monoclinic K₃GeTe₃ (C2/c) by r2SCAN+rVV10 => elastic constant (C44) 6.3 GPa, elastic constant (C55) 12.7 GPa, elastic constant (C66) 13.0 GPa, elastic constant (C15) -2.7 GPa, elastic constant (C25) 2.7 GPa, elastic constant (C35) -1.5 GPa
Ca3Ag2Au4 (C2/m) by DFT-r2SCAN => elastic constant (C11) 78.7 GPa, elastic constant (C12) 72.7 GPa, elastic constant (C13) 45.8 GPa, elastic constant (C22) 116 GPa, elastic constant (C23) 58.3 GPa, elastic constant (C33) 81.1 GPa
tetragonal Li₄TcH₅ (I4/m) by DFT-r2SCAN => elastic constant (C11) 70.4 GPa, elastic constant (C12) 41.6 GPa, elastic constant (C13) 26.4 GPa, elastic constant (C33) 172 GPa, elastic constant (C44) 53.2 GPa, elastic constant (C66) 48.7 GPa
tetragonal HfCoGa₂ (I4mm) by DFT-r2SCAN => elastic constant (C11) 235 GPa, elastic constant (C12) 105 GPa, elastic constant (C13) 115 GPa, elastic constant (C33) 251 GPa, elastic constant (C44) 103 GPa, elastic constant (C66) 84.0 GPa
La2Mg4RuIr (Amm2) by DFT-r2SCAN => elastic constant (C44) 10.7 GPa, elastic constant (C55) 29.0 GPa, elastic constant (C66) 45.0 GPa
tetragonal Ca₂Rh₄GeSb₃ (P-4m2) by DFT-r2SCAN => elastic constant (C11) 145 GPa, elastic constant (C12) 83.4 GPa, elastic constant (C13) 99.5 GPa, elastic constant (C33) 174 GPa, elastic constant (C44) 38.1 GPa, elastic constant (C66) 35.6 GPa
tetragonal PaAs₂ (P4/nmm) by DFT-r2SCAN => elastic constant (C11) 198 GPa, elastic constant (C12) 88.2 GPa, elastic constant (C13) 73.7 GPa, elastic constant (C33) 176 GPa, elastic constant (C44) 61.1 GPa, elastic constant (C66) 84.4 GPa
rhombohedral Li₇Cu₂N₃ (R-3m) by DFT-r2SCAN => elastic constant (C11) 123 GPa, elastic constant (C12) 28.3 GPa, elastic constant (C13) 22.8 GPa, elastic constant (C33) 292 GPa, elastic constant (C44) 26.2 GPa, elastic constant (C14) -0.2 GPa
tetragonal Nb₁₄MoZn (P4/mmm) by DFT-r2SCAN => elastic constant (C11) 251 GPa, elastic constant (C12) 138 GPa, elastic constant (C13) 135 GPa, elastic constant (C33) 255 GPa, elastic constant (C44) 17.7 GPa, elastic constant (C66) 7.1 GPa
orthorhombic SrNiIn₄ (Cmcm) by DFT-r2SCAN => elastic constant (C11) 103 GPa, elastic constant (C12) 29.6 GPa, elastic constant (C13) 48.4 GPa, elastic constant (C22) 93.9 GPa, elastic constant (C23) 36.0 GPa, elastic constant (C33) 83.3 GPa
tetragonal CoNiPdPt (I-4m2) by DFT-r2SCAN => elastic constant (C11) 295 GPa, elastic constant (C12) 136 GPa, elastic constant (C13) 181 GPa, elastic constant (C33) 266 GPa, elastic constant (C44) 125 GPa, elastic constant (C66) 84.9 GPa
cubic VFeIrGa (F-43m) by DFT-r2SCAN => elastic constant (C11) 266 GPa, elastic constant (C12) 188 GPa, elastic constant (C44) 125 GPa
triclinic C₁₄H₂₀O₆ (P-1) by r2SCAN+rVV10 => elastic constant (C11) 19.3 GPa, elastic constant (C12) 9.5 GPa, elastic constant (C13) 9.0 GPa, elastic constant (C22) 24.0 GPa, elastic constant (C23) 4.7 GPa, elastic constant (C33) 16.2 GPa
BaGeTe3 (C2/m) by r2SCAN+rVV10 => elastic constant (C46) 3.7 GPa
monoclinic Sr₂HoTaO₆ (P2₁/c) by DFT-r2SCAN => elastic constant (C11) 251 GPa, elastic constant (C12) 119 GPa, elastic constant (C13) 93.8 GPa, elastic constant (C22) 255 GPa, elastic constant (C23) 84.1 GPa, elastic constant (C33) 281 GPa
Ni4Rh3Ir (C2/m) by DFT-r2SCAN => elastic constant (C44) 127 GPa, elastic constant (C55) 99.4 GPa, elastic constant (C66) 142 GPa, elastic constant (C15) -42.1 GPa, elastic constant (C25) -2.9 GPa, elastic constant (C35) 28.6 GPa